Simulation summary

Within r2SCAN, Ba4B2ON4 [#64] is found to have an isochoric specific heat at 298 K of 0.336 J/(g K).
Within r2SCAN+U, Mg14ZnNiO16 [#47] is found to have a highest phonon frequency of 691 cm-1, a highest longitudinal phonon frequency at gamma of 687 cm-1, a mean phonon frequency of 388 cm-1, a Debye temperature of the mean phonon frequency of 745 K, a widest phonon gap of 0 cm-1 and a zero point energy of 72.2 meV/atom.
CuVF6 [#2] was studied in r2SCAN, where its magnetic moment equals 0.0 μB per atom.
BaCa6O(PO4)4 [R-3m] was studied in r2SCAN, where its formation energy equals -3.2 eV per atom.
CaBiGaB2O7 [Cmm2] was studied in r2SCAN, where its largest shear thickness coupling k2 equals 3.9 %, its largest clamped film e31f equals 0.95 C/m² and its largest harvesting figure equals 4.0 GPa.
Within r2SCAN + SOC, holes in HoTe3 [Cmcm] (remark: The undoped crystal's own electrons and holes change the coefficient by 10 μV/K or more up to 10²¹ per cm³ at 300 K, up to 10²¹ at 600 K and up to 10²¹ at 900 K, and the second set's often at heavier doping and lower temperature too. Those values, of which some even have their sign reversed, hang on the overlap, and on giving electrons and holes the same relaxation time. r2SCAN can close a real gap) is found to have a Seebeck coefficient at 600 K (doping 1e+18 per cm³) of -6 μV/K, a Seebeck coefficient at 600 K (doping 1e+19 per cm³) of -6 μV/K, a Seebeck coefficient at 600 K (doping 1e+20 per cm³) of -6 μV/K and a Seebeck coefficient at 600 K (doping 1e+21 per cm³) of -8 μV/K.
Within r2SCAN+U, Sc2Ti4O9 [Cc] is found to have a mean on site force constant (Sc) of 255 N/m, a mean on site force constant (Ti) of 261 N/m and a mean on site force constant (O) of 187 N/m.
Hole transport in vacancy-ordered double perovskite Cs2SnI6 was studied in r2SCAN + SOC (remark: The undoped crystal's own electrons and holes change the coefficient by 10 μV/K or more up to 10¹⁸ per cm³ at 300 K, up to 10¹⁹ at 600 K and up to 10²⁰ at 900 K, and the second set's often at heavier doping and lower temperature too. Those values, of which some even have their sign reversed, hang on the gap, and on giving electrons and holes the same relaxation time. r2SCAN usually makes a gap too narrow. HSE06 gives these bands a gap of 0.64 eV), where its Seebeck coefficient at 300 K (doping 1e+18 per cm³) equals 388 μV/K, its Seebeck coefficient at 300 K (doping 1e+19 per cm³) equals 338 μV/K, its Seebeck coefficient at 300 K (doping 1e+20 per cm³) equals 162 μV/K and its Seebeck coefficient at 300 K (doping 1e+21 per cm³) equals 66 μV/K.
Within r2SCAN+rVV10, SiTeS [P21/c] (at 600 K) is found to have a median speed (heat carriers along the worst direction) of 1.2 km/s and a median lifetime (heat carriers along the worst direction) of 7.8 ps.
Hole transport in ScPSe4 [#2] was studied in HSE06 + SOC, where its Seebeck coefficient at 600 K (doping 1e+18 per cm³) equals 677 μV/K, its Seebeck coefficient at 600 K (doping 1e+19 per cm³) equals 479 μV/K, its Seebeck coefficient at 600 K (doping 1e+20 per cm³) equals 281 μV/K and its Seebeck coefficient at 600 K (doping 1e+21 per cm³) equals 95 μV/K.
RbGaPH [#156] (absolute temperature 300 K) was studied in r2SCAN, where its frequency below which heat is carried in 100 nm grains (50%) equals 56 cm-1 and its frequency below which heat is carried in 100 nm grains (90%) equals 140 cm-1.
Sc11Nb3O24 [#1] was studied in r2SCAN (remark: signs depend on the cell's orientation), where its piezoelectric strain coefficient (d31) equals 1.1 pC/N, its piezoelectric strain coefficient (d32) equals -1.1 pC/N, its piezoelectric strain coefficient (d33) equals -1.3 pC/N, its piezoelectric strain coefficient (d34) equals 6.5 pC/N, its piezoelectric strain coefficient (d35) equals 5.9 pC/N and its piezoelectric strain coefficient (d36) equals -4.6 pC/N.